Within transition-state theory on r²SCAN+rVV10, the reaction Si-N + HCl → Si-Cl + H-N of one molecule with one Si-N bond in amorphous Si2N2O (at one 1.76 Å bond picked as typical, with the attacked Si bonded to 1 O and 3 N, and the leaving N to 3 Si at angles of 134° and 139° to the bond) (remark: not checked against measurements; a learned potential made the glass; may be several orders of magnitude too high; no tunnelling or back reaction) is found to have a log10(k/s⁻¹) at 25 °C, with the molecule already next to the bond of 3.9 and a reaction rate per bond at 25 °C in equilibrium with a gas reservoir at 1 bar (log10 of the value in s⁻¹) of -44.1.
An O atom (bonded to 3 Ga at 1.83 to 2.00 Å) in a-Ga$_{2}$O$_{3}$ (quenched structure 8, no defects) was studied in LAK on r²SCAN geometries (remark: such values missed their lab check; a learned potential made the glass), where its ¹⁷O NMR quadrupolar coupling parameter C_Q equals 4.98 MHz.
Within HSE06 hybrid DFT, a Pt-for-Ga substitution (Pt$_{\mathrm{Ga}}$) in zinc-blende GaAs (global-minimum configuration found for each charge state) (remark: the spin is unsure) is found to have a formation energy change ΔE$_{form}$ at the VBM for defect charge -1 and a -1.5% hydrostatic change in cell volume of -4 meV, a formation energy change ΔE$_{form}$ at the VBM for defect charge -1 and a +1.5% hydrostatic change in cell volume of 3 meV, a formation energy shift for q = -1 at E$_{F}$ = E$_{V}$ under -2% in-plane biaxial strain on (001), energetically preferred orientation of -177 meV, a formation energy shift for q = -1 at E$_{F}$ = E$_{V}$ under +2% in-plane biaxial strain on (001), energetically preferred orientation of -214 meV, a change in defect formation energy at -1% strain under uniaxial stress along [110] for charge state -1, most favorable orientation, Fermi level at the VBM of -82 meV and a change in defect formation energy at +1% strain under uniaxial stress along [110] for charge state -1, most favorable orientation, Fermi level at the VBM of -90 meV.
W (bcc) sigma-5 (210)[001] symmetric tilt boundary containing Ti (solute coverage of one atom per 0.90 nm²) was studied in DFT (PBEsol) (remark: only its sign in r2SCAN was checked against measurements), where its Rice-Wang embrittlement energy per solute atom, signed negative for embrittlers and positive for cohesion enhancers, solute not redistributed after cleavage equals -0.19 eV.